| compound | theory | remark | result |
|---|---|---|---|
| HfC/Si(111) interface | r2SCAN with HSE06 band edges | this method failed its lab check | electron injection barrier 0.29 eV; hole injection barrier 0.83 eV |
| interface of KNb<sub>x</sub>Sb<sub>1−x</sub>O<sub>3</sub> (x = 0.5) with Ba<sub>x</sub>Pb<sub>1−x</sub>TiO<sub>3</sub> (x = 0.5) (substrate: Ba<sub>0.5</sub>Pb<sub>0.5</sub>TiO<sub>3</sub>(001)) | a dielectric-dependent hybrid+SOC | - | VBO (KNb<sub>0.5</sub>Sb<sub>0.5</sub>O<sub>3</sub> − Ba<sub>0.5</sub>Pb<sub>0.5</sub>TiO<sub>3</sub>) -1.287 eV; calculated band gap of KNb<sub>0.5</sub>Sb<sub>0.5</sub>O<sub>3</sub> 4.620 eV; calculated band gap of Ba<sub>0.5</sub>Pb<sub>0.5</sub>TiO<sub>3</sub> 2.553 eV |